Calculated properties

## gaseous SbOF, name: fluorooxoantimony
ωB97M-V//ωB97X-D3(BJ) results
proportion of Sb 5p character in the extra electron's orbital in the optimised anion structure: 71 %
proportion of O 2p character in the extra electron's orbital in the optimised anion structure: 22 %
root-mean-square radius of the excess electron's orbital at the optimized anion geometry: 1.9 Å

## amorphous-phase InGaZnO4, Zn atom (bonded to 4 O at 1.93 to 2.05 Å), pristine structure from quench run 8
HSE06 on r2SCAN geometries results
remark: such values missed their lab check; a learned potential made the glass
electric quadrupole interaction constant C_Q(⁶⁷Zn): -24.4 MHz

## the gas-phase reaction Ru(C2H4)(CO)4 → Ru(CO)4 + C2H4
a collision-limit estimate on r2SCAN-D4//PBE0-D3(BJ) results
remark: not checked against measurements
log10 of an upper bound on the high-pressure rate constant in s⁻¹ at 200 °C: 4.6
log10 of an upper bound on the high-pressure rate constant in s⁻¹ at 300 °C: 7.0
log10 of an upper bound on the high-pressure rate constant in s⁻¹ at 400 °C: 8.7

## a-Al2O3/a-In3GaZn2O8 stack, at interface 2
TASK results
remark: one small model of the interface; the same calculation in HSE06 missed its lab check
VBO, E_VBM(a-In3GaZn2O8) − E_VBM(a-Al2O3): 0.64 eV
electron barrier height from the amorphous In3GaZn2O8 CBM to the amorphous Al2O3 CBM: 3.41 eV

## amorphous Ga2O3, Ga atom (bonded to 4 O; to 5 O without the defect; 2.17 Å from the defect) at an O vacancy holding one H (charge +1; as H on metal; the missing O was bonded to 3 Ga; nearest metals Ga at 1.9 Å, Ga at 2.2 Å, Ga at 2.3 Å, Ga at 3.3 Å and Ga at 3.7 Å)
r²SCAN results
remark: such values missed their lab check; a learned potential made the glass
C_Q (e²qQ/h) of ⁷¹Ga: 23.3 MHz
quadrupolar asymmetry parameter ηQ: 0.43

## polar o-Hf0.5Zr0.5O2 with 9.38% of the cations replaced by Mg and 4.69% of the O sites left vacant as compensation, fully relaxed, single Zr15Hf14Mg3O61 SQS
GGA-PBEsol results
remark: not checked against measurements
ε∞ (mean): 5.10

## SiHCH3 adsorbed on Si-terminated Mo5Si3(110)
optB88-vdW//rev-vdW-DF2 results
remark: the same calculation in rev-vdW-DF2 missed its lab check; some starts fell apart, so it may be short-lived
formation energy relative to CH4(g), SiH4(g) and H2(g): -0.58 eV

## the aqueous reaction HF + Si(OH)(OSiH3)(NHSiH3)2 → SiH3(OH) + SiF(OH)(NHSiH3)2, undissociated molecules at 1 mol/L in pure water, no explicit solvent
PBE0-D3(BJ)/SMD//B3LYP-D4 results
remark: checked against only a few measurements; the continuum hydrates HF too weakly
ΔG_rxn at 25 °C: -27.5 kJ/mol

## α-quartz silica, N atom occupying an O lattice site neighboring interstitial Cu (N_{O}–Cu_{i}), charge +2, spin 1, about C1 symmetry, nucleus: Si with 3 O at 1.57 to 1.64 Å and 1 N at 1.77 Å, 1.77 Å from the atom with the most spin, mean of 2 alike
PBEsol on HSE06 geometries results
integrated spin magnetization in the atom's Voronoi volume: 0.001 electrons

## H segregated at the Σ9 (114)[1-10] symmetric tilt grain boundary in fcc Ir, A = 1.25 nm² per solute
r²SCAN results
remark: this method missed its lab check
min E_seg vs. interstitial solute in bulk Ir (E_seg < 0: segregation favored): -0.80 eV

## *AlHI2 → *AlHI + *I on the Al/Co-terminated CoAl(110) facet
optB88-vdW//rev-vdW-DF2 results
remark: the same calculation in rev-vdW-DF2 missed its lab check; the barrier may be too low, as DFT didn't follow the whole path
transition-state energy referenced to the vapor-phase reactant: -3.11 eV

## bond scission step MoONCl3* → MoOCl3* + N* on the Mo/N-terminated (001) facet of β-Mo2N
RPBE//rev-vdW-DF2 results
remark: the saddle has no imaginary mode on a rigid slab; the program warned about an electronic state
activation energy from the adsorbed reactant: 1.48 eV

## (10-10) 180° domain wall in R3c LiNbO3, X DW, +2% biaxial strain ⊥ Ps
r²SCAN results
wall width 2ξ of a tanh profile: 2.2 Å

## amorphous In-Ga-Zn-O (In:Ga:Zn = 4:1:1), O atom (bonded to 1 In and 2 Ga; 3.46 Å from the defect) at an O vacancy (charge +2; the missing O was bonded to 3 In and 1 Zn; nearest metals In at 2.3 Å, In at 2.4 Å, In at 2.4 Å, Zn at 2.7 Å and Ga at 3.6 Å)
r²SCAN results
remark: such values missed their lab check; a learned potential made the glass; includes a lasting rearrangement of the glass
C_Q(¹⁷O): 5.16 MHz
quadrupolar asymmetry parameter ηQ: 0.58

## a-In-Ga-O (cation ratio In:Ga = 3:1), Ga atom (bonded to 4 O at 1.81 to 1.90 Å) (the higher in coupling of 2 such), pristine structure from quench run 2
r²SCAN results
remark: such values missed their lab check; a learned potential made the glass
C_Q (e²qQ/h) of ⁷¹Ga: 16.0 MHz
quadrupolar asymmetry parameter ηQ: 0.80

## bilayer of H-MoSTe (Te-Mo-S from the bottom) on WSe2 in AbA AbA stacking, stacking listed bottom to top, anions in uppercase, layers strained to a common in-plane lattice constant
HSE06-D3(BJ) on r2SCAN+rVV10 geometries results
remark: not checked against measurements
potential step ΔV (upper minus lower vacuum): -1556.4 mV

## MgO (magnesium oxide), vacant O lattice site, uncharged defects, concentration 1×10^20 cm^-3
PBEsol (partly with r2SCAN force constants) + T-matrix and Boltzmann transport results
remark: the same calculation in r2SCAN missed its lab check; the change in the bonds probably reaches beyond the atoms calculated; a lower structure may have been missed; this charge state may not be the stable one
⟨τph-def⁻¹⟩ at 2 THz: 0.25 ns⁻¹
⟨τph-def⁻¹⟩ at 3 THz: 1.1 ns⁻¹
⟨τph-def⁻¹⟩ at 4 THz: 3.2 ns⁻¹
⟨τph-def⁻¹⟩ at 6 THz: 17 ns⁻¹
⟨τph-def⁻¹⟩ at 8 THz: 46 ns⁻¹
⟨τph-def⁻¹⟩ at 12 THz: 54 ns⁻¹

## Ge–O bond cleavage in GeCl2(OH)-OGeH3 (a cluster model of GeO2) by F⁻ in aqueous solution, with 3 extra explicit water molecules and 1 M etchant, via an associative route
r2SCAN-D4/SMD//B3LYP-D4 results
remark: this method missed its lab check
free energy of the pre-reaction complex with respect to the isolated reactants at 25 °C: 11.8 kJ/mol
relative Gibbs energy of TS1 (Ge-F formation, 25 °C, separated reactants taken as zero): 23.4 kJ/mol
Gibbs free energy of the first intermediate (adduct) relative to the separated reactants at 25 °C: -12.3 kJ/mol
free energy of the second transition state (formation of the Ge–O bond) relative to the isolated reactants at 25 °C: 5.0 kJ/mol
second-intermediate free energy referenced to the free reactants (adduct, 25 °C): -4.7 kJ/mol
ΔG(TS3, 3 H transfers) vs. separated reactants at 25 °C: 11.5 kJ/mol

## the reaction NH3* → NH2* + H* on Mo(110) precovered with 8.9 Cl per nm², 1.12 nm² cell
RPBE//rev-vdW-DF2 results
remark: the layer rearranges into a higher form than its reference, and a lower one may exist; the barrier may be too high, as the path starts above the reactants' lowest state; the reactant is unbound in this method, so this means little
activation energy from the adsorbed reactant: 1.47 eV

## initially clean Cu(110) after adsorption of 5.6 O atoms per nm², removal of one surface atom as CuO(g), cell area 0.72 nm²
r2SCAN+rVV10 results
remark: not checked against measurements; a rebuilt layer, which a real surface needn't reach; an upper bound
removal energy at the easiest site found, with any ligands taken from the surface: 6.41 eV

## polar orthorhombic (Pca21) ZrO2 with Ba on 3.12% of the cation sites and compensating vacancies on 1.56% of the O sites, (111) film at +1% biaxial strain, one quasi-random Zr31BaO63 cell, uniform polarization reversal with the polar and spacer layers swapping roles
r2SCAN+rVV10 results
remark: not checked against measurements
ΔEsw (switching barrier): 49.5 meV per formula unit
E_reversed − E_initial (dopants fixed in place): 24.1 meV per formula unit
half of the polarisation reversal 2P_s along the c-axis: 46.8 μC/cm²
spontaneous polarization in the film thickness direction: 26.9 μC/cm²

## 4H-silicon carbide, interstitial Au (Au_{i}), in the most stable geometry along its diffusion pathway
GGA-PBEsol results
remark: a rival form or path lies close; not checked against measurements
Ω_rel for q = -1 with EF at the valence-band maximum: 20.6 Å³
relaxation volume in charge state -1 with the Fermi level at the conduction band minimum: 20.4 Å³

## bare NiAl(110) surface, surface Al atom (bonded to 6 Ni and 2 Al, and to 2 F and N of the adsorbate; 0.4 Å above the adsorbate-free surface's top heavy atom) beside reacted NF3 (split into N (on Al and Ni) and 3 × F (on Al)), adsorbed at an areal density of 1.08/nm²
r2SCAN on r2SCAN+rVV10 geometries results
remark: other products may be lower
Q_Bader of Al (ground state): 2.16 e
final-state partial charge on Al from Bader analysis, including the charge of the core hole: 1.72 e

## NH3 adspecies on the Si termination of NiSi2(111)
RPBE//rev-vdW-DF2 results
remark: the same calculation in rev-vdW-DF2 missed its lab check
chemisorption or physisorption energy (negative if bound): -0.38 eV